[r2SCAN+rVV10//rev-vdW-DF2] BC on Al/Ni-terminated NiAl(110) (remark: the same calculation in rev-vdW-DF2 missed its lab check): ΔE_f (vs. BH₃(g), CH₄(g), H₂(g)) = 1.73 eV
[r2SCAN+rVV10//rev-vdW-DF2] Al(N(CH3)2) adsorbed on Al-terminated θ-CuAl2(001) (remark: the same calculation in rev-vdW-DF2 missed its lab check): formation energy ΔE_f with respect to solid aluminum and gaseous CH₄, NH₃ and H₂ = 1.23 eV
[HSE] F_i in amorphous InGaZnO₄ with a low mass density of 5.53 g/cm³, at a site where it rests at charge -1 as a fluoride ion, with F bonded to Zn at 2.02 Å, In at 2.31 Å, Fermi level at the conduction band minimum, against ½F2 (remark: a learned potential made the glass; not checked against measurements; one site in one model): energy required to form the defect in charge state -1 = -3.88 eV
[RPBE//rev-vdW-DF2] SiCl₂N(CH₃)₂ adsorbed at the Ni-terminated (100) face of δ-Ni₂Si, with axes b < a < c (remark: the same calculation in rev-vdW-DF2 missed its lab check): ΔE_f (references: CH₄(g), NH₃(g), SiH₄(g), HCl(g), H₂(g)) = -0.25 eV